Simulation summary

CuAl2 (I4/mcm), 0.2 at.% excess Al by r²SCAN + transition-state theory with r²SCAN vibrations (remark: this method missed its lab check on diffusion in compounds; a lower path may exist) -> Arrhenius activation energy at 300 °C of the net-transport (not tracer) diffusivity of Cu (in the basal plane) 1.78 eV, log10 of the net-transport (not tracer) diffusivity of Cu in cm²/s at 100 °C (in the basal plane) -26.1, log10 of the net-transport (not tracer) diffusivity of Cu in cm²/s at 300 °C (in the basal plane) -17.7, log10 of the net-transport (not tracer) diffusivity of Cu in cm²/s at 400 °C (in the basal plane) -15.4, prefactor of the net-transport (not tracer) diffusivity of Cu (in the basal plane) 0.008 cm²/s, activation volume of the net-transport (not tracer) diffusivity of Cu (in the basal plane) 0.64 atomic volumes
intermetallic CuAl (C2/m, #12), stoichiometric crystal, cell with β = 125° by r²SCAN + transition-state theory with r²SCAN vibrations (remark: this method missed its lab check on diffusion in compounds; leaves out a mechanism that could be faster; a lower path may exist) -> Arrhenius activation energy at 300 °C of the net-transport (not tracer) diffusivity of Cu (along a) 1.86 eV, log10 of the net-transport (not tracer) diffusivity of Cu in cm²/s at 100 °C (along a) -26.0, log10 of the net-transport (not tracer) diffusivity of Cu in cm²/s at 300 °C (along a) -17.2, log10 of the net-transport (not tracer) diffusivity of Cu in cm²/s at 400 °C (along a) -14.8, prefactor of the net-transport (not tracer) diffusivity of Cu (along a) 0.2 cm²/s, activation volume of the net-transport (not tracer) diffusivity of Cu (along a) 0.60 atomic volumes